Computed values

Formula, Space group, Functional, Result
Ni₅O₈, "P6₃mc, #186", r2SCAN+U, bulk modulus 178 GPa
Ag₂Hg₃Ga₂S₂Cl₆, "P1̄, #2", "a learned potential, on a structure that the potential relaxed and DFT didn't", "volume of the MLFF-optimized structure without DFT optimization 25.38 A^3/atom; formation energy from a machine-learning potential on its own relaxed structure without DFT relaxation -0.794 eV per atom; machine-learned force field energy above the hull of competing phases (MLFF-optimised geometry, not optimised by DFT) 31 meV per atom"